Crystal; Symmetry; System; Method; Remark; Result
ST12 germanium; -; substitutional Pd impurity (site 1 of 2), 1 in every 48 substituted; r²SCAN; -; "cell length a 5.954 Å; lattice parameter c 7.083 Å; mean distance between the dopant and its 4 nearest neighbours 2.453 Å; ΔV/V (per-atom volumes) 0.091 %"
CuIn; I4/m; -; r2SCAN+SOC; doubtful: it includes the strain energy of another functional's geometry; formation energy 0.05 eV atom⁻¹
BaLaNiBiO6; Cm, No. 8; neutral missing O atom (site 3 of 4), relative to the pure elements, supercell of 30 atoms; r²SCAN; -; E_form 0.81 eV
ZrTi3N2; Amm2, No. 38; -; HSE06; doubtful: it includes the strain energy of another functional's geometry; formation energy -1.36 eV atom⁻¹